Calculated properties

## Ag2 Pd1 Sn4 (space group No. 166), using the PdCu2Sn4 cell parameters
DFT-LDA results
density of states within about 0.2 eV of the Fermi level: 0.377 states/eV per atom

## Mn5Al (space group P4/mmm)
r2SCAN+SOC results
remark: doubtful: the run may have ended in a false, metastable or unconverged electronic or spin state
density of states within about 0.2 eV of the Fermi level: 0.725 states/eV per atom
largest spin moment on one atom: 3.534 μB
largest orbital moment on one atom, in size: 0.004 μB

## S1 Se3 Sn1 Ta1 (space group No. 156), +1.5% [11-20]/[1-100] shear strain
rVV10 results
density of states within about 0.2 eV of the Fermi level: 0.417 states/eV per atom
energy relative to the unstrained cell: 0.721 meV/atom
shear stress: 0.626 GPa

## VTa2N3 (space group R32), on the lattice of VW2N3
MS-PBEl results
density of states within about 0.2 eV of the Fermi level: 0.044 states/eV per atom